Computed values

crystal; space group; case; functional; shortest boron-titanium distance [angstrom]; shortest boron-silicon distance [angstrom]; distance from B to the nearest ideal Ti lattice site [angstrom]; B jump distance [angstrom]
TiSi (titanium monosilicide); Pnma; Bᵢ diffusion, highest-lying saddle-point configuration for boron migration in the [010] direction, with 2 Ti and 2 Si beside the migrating atom; DFT-r2SCAN; 1.98; 1.99; 1.59; 2.63